Calculated properties

| Crystal | Space group | Method | Result |
|---|---|---|---|
| PtAu | P4/mmm, tetragonal | r2SCAN+rVV10 | density of states within about 0.2 eV of the Fermi level 0.728 states/eV per atom; mean Fermi velocity 5.342 10⁵ m/s |
| NiCr2Se4 | Fd-3m, cubic | PET-OMat-S (machine-learned potential) | volume 19.5 Å³/atom |